{"compound": "Sm₉Ga₄ intermetallic", "space_group": "I4/m", "system": "(100)-oriented surface, outermost layer a half layer of Sm, subsurface Sm and SmGa", "method": "r2SCAN", "E_surf [J m⁻²]": 1.06}
{"compound": "Cu₂B₂SeS₃", "space_group": "C2", "system": "F_Se center", "method": "r²SCAN with HSE06 band edges", "ZPL energy for hole capture by the 0 charge state [eV]": 1.53, "Franck–Condon shift for hole capture at charge 0 [eV]": 0.30, "⟨ħω⟩ (h⁺ capture, initial q = 0) [meV]": 53, "lower-bound Huang-Rhys factor for capture of a hole by the defect with charge 0": 5.7, "classical hole capture barrier from the configuration coordinate diagram (initial charge 0) [eV]": 1.25, "emission peak energy for radiative hole capture in charge state 0 [eV]": 1.23}
{"compound": "ZrGe2O6", "space_group": "C2/c", "system": "(11-1) surface, ending in O over Ge", "method": "r2SCAN", "outward shift δz of outer O atoms with respect to mid-slab [Å]": -0.13}
{"compound": "rubidium bismuth chromium oxide RbBiCr₄O₁₄", "space_group": "P2₁/c", "system": "Va_O center, Wyckoff 4e, x = 0.13, y = 0.22, z = 0.87", "method": "r²SCAN with HSE06 band edges", "remark": "further charges may be stable", "number of unpaired electrons in the +2 charge state": 0.00, "number of unpaired electrons in the +1 charge state": 1}
{"compound": "(010) aluminum tetraoxycarbide surface", "space_group": "Cmc2₁", "system": "outermost layer O (out of CO), subsurface C (out of CO) and 2 Al, from the bulk band edges", "method": "HSE06", "E_vac − E_VBM [eV]": 8.03}
{"compound": "DyMoO₄Cl", "space_group": "C2/m", "system": "Va_Dy center, in the growth limit that most favours this defect", "method": "r²SCAN with HSE06 band edges", "formation energy with the Fermi level at midgap [eV]": 4.78}
{"compound": "strontium cobalt ruthenium oxide SrCoRuO₆", "space_group": "P312", "system": "(112̄0)-oriented surface, outermost layer a half layer of O, subsurface a half layer of O and O, from the bulk band edges", "method": "r²SCAN+U", "E_vac − E_VBM [eV]": 5.80}
{"compound": "(100) hafnium triselenide surface", "space_group": "P2₁/m", "system": "outermost layer Se, subsurface Se and Hf, from the bulk band edges", "method": "r²SCAN+rVV10", "electron affinity χ [eV]": 4.72}
{"compound": "barium antimonide Ba₅Sb₄", "space_group": "Cmce", "system": "(100)-oriented surface, outermost layer Sb, subsurface 2 Ba, from the bulk band edges", "method": "HSE06", "electron affinity χ [eV]": 3.66}
{"compound": "barium hafnium oxide BaHf₂O₅", "space_group": "C2/m", "system": "Cl_O center, most favourable growth environment for this defect, position 4i, (x, y, z) = (0.3, 0, 0.62)", "method": "r²SCAN with HSE06 band edges", "remark": "further charges may be stable", "formation energy with the Fermi level at midgap [eV]": -0.60}
{"compound": "strontium aluminum niobium oxide Sr₄AlNbO₈", "space_group": "P2₁/c", "system": "Va_Sr center, Wyck. 4e, frac. coords 0.36 0.72 0.79, defect's lowest-energy growth limit", "method": "r²SCAN with HSE06 band edges", "remark": "further charges may be stable", "formation energy with the Fermi level at midgap [eV]": 1.14}
{"compound": "rhombohedral bismuth ferrite", "system": "Va_O (q = 0) center, at the O-rich extreme", "method": "r²SCAN+U", "ΔEf [eV]": 3.84}